Crystal & Symmetry & System & Method & Remark & Result & measured \\
\hline
Na₄AsBr & I4/mmm & -1% biaxial strain in the (001) plane & PET-OMAD-S (machine-learned potential) & - & min. optical phonon freq. at Γ (imag. as negative) 31.91 1/cm & - \\
ReSTe & R3m & - & optB88-vdW & - & min. optical phonon freq. at Γ (imag. as negative) 105.6 1/cm & - \\
ordered Si₀.₅Ge₀.₅ & Pmna & -2% biaxial strain in the (001) plane & GFN1-xTB (tight binding) & - & min. optical phonon freq. at Γ (imag. as negative) 61.85 1/cm & - \\
hexagonal mercuric oxide & - & -0.75% uniaxial strain along [1-100] & PBE+D3(BJ) & - & min. optical phonon freq. at Γ (imag. as negative) 37.46 1/cm; average ε∞ 6.220; polarization-averaged long-wavelength refractive index 2.494 & unstrained HgO (montroydite, Pnma): refractive index = 2.5 (at 589 nm) \\
Ba2SbI & P4/mmm & +2.4% biaxial strain in the (001) plane, other dimensions held & DFT (PBE) & - & min. optical phonon freq. at Γ (imag. as negative) 34.61 1/cm & - \\
TiW & Pm-3m & +1% biaxial strain in the (001) plane, other dimensions held & DFT (PBE) & - & min. optical phonon freq. at Γ (imag. as negative) 230.0 1/cm & - \\
ScAl₃O₆ & P3̄m1 & at 8 GPa & DFT (PBE) & - & min. optical phonon freq. at Γ (imag. as negative) 141.8 1/cm; average ε∞ 3.651 & - \\
WHfO₄ & P2/c & - & MACE-MPA-0 (machine-learned potential) & doubtful: it relaxed to a cell whose proportions differ from the given one's by over 8% & min. optical phonon freq. at Γ (imag. as negative) 89.94 1/cm & - \\
MgSnCSe & R3m & - & MACE-MPA-0 (machine-learned potential) & - & min. optical phonon freq. at Γ (imag. as negative) 90.33 1/cm & - \\
Co₃PdPt₃ & R3 & - & EAM (force field) & - & min. optical phonon freq. at Γ (imag. as negative) 93.44 1/cm & - \\
RhNiCu & P3m1 & - & SevenNet-0 (machine-learned potential) & - & min. optical phonon freq. at Γ (imag. as negative) 92.47 1/cm & - \\
ordered GaP₀.₅As₀.₅ & P4̄m2 & +1% biaxial strain in the (100) plane & r2SCAN meta-GGA & - & min. optical phonon freq. at Γ (imag. as negative) 75.62 1/cm; average ε∞ 10.51; polarization-averaged long-wavelength refractive index 3.242 & - \\
sodium lutetium sulfide & R3̄m & +3.6% shear strain between [1-100] and [11-20] & PET-OMat-S (machine-learned potential) & - & min. optical phonon freq. at Γ (imag. as negative) 108.2 1/cm & - \\
ordered KTa₀.₅Nb₀.₅O₃ & Fm3̄m & - & r2SCAN+D3(BJ)-ATM & - & min. optical phonon freq. at Γ (imag. as negative) -127.7 1/cm; average ε∞ 5.296; polarization-averaged long-wavelength refractive index 2.301; birefringence (ne − no) 0.000 & KTa0.5Nb0.5O3 (alloy): refractive index = 2.275 (film, at 488 nm) \\
rock salt sodium bromide & - & -3.6% biaxial strain in the (001) plane & DFT (PBEsol) & - & min. optical phonon freq. at Γ (imag. as negative) 109.5 1/cm; average ε∞ 3.001; polarization-averaged long-wavelength refractive index 1.732; birefringence (ne − no) 0.006 & unstrained NaBr (Fm-3m): electronic permittivity = 2.6 (table mostly at 300 K), refractive index = 1.642 (at 589 nm) \\
Al₇P₆As & R3m & - & PET-MAD-S 1.6 (machine-learned potential) & - & min. optical phonon freq. at Γ (imag. as negative) 52.01 1/cm & - \\
V₅SnN₆ & C2/m & - & PET-OMat-S (machine-learned potential) & - & min. optical phonon freq. at Γ (imag. as negative) -190.3 1/cm & - \\
ordered Sc₀.₅In₀.₅N & R3̄m & - & DFT (PBE) & - & min. optical phonon freq. at Γ (imag. as negative) 124.4 1/cm & - \\
WSi₂O₆ & C222 & - & PET-OMat-S (machine-learned potential) & - & min. optical phonon freq. at Γ (imag. as negative) 49.12 1/cm & - \\
HfTiO4 & I-4m2 & -1.2% biaxial strain in the (001) plane & DFT (PBEsol) & - & min. optical phonon freq. at Γ (imag. as negative) 28.35 1/cm; average ε∞ 5.376; polarization-averaged long-wavelength refractive index 2.319; birefringence (ne − no) -0.146 & HfTiO4 (orthorhombic, Pbcn): refractive index = 2.2 (film, at 550 nm, annealed, XPS Hf:Ti 0.38:0.62) \\
ordered Ga₀.₅Al₁.₅O₃ & R3 & -1.5% biaxial strain in the (0001) plane & DFT-LDA & - & min. optical phonon freq. at Γ (imag. as negative) 228.9 1/cm & - \\
CsPbBrCl₂ perovskite & P4/mmm & - & PET-OMat-S (machine-learned potential) & - & min. optical phonon freq. at Γ (imag. as negative) -28.09 1/cm & - \\
BaAlSn & P6̄m2 & - & PET-MAD-S 1.6 (machine-learned potential) & - & min. optical phonon freq. at Γ (imag. as negative) 12.09 1/cm & - \\
ordered NiGe₀.₂₅Si₀.₇₅ & Pm & - & SevenNet-0 (machine-learned potential) & - & min. optical phonon freq. at Γ (imag. as negative) 103.1 1/cm & - \\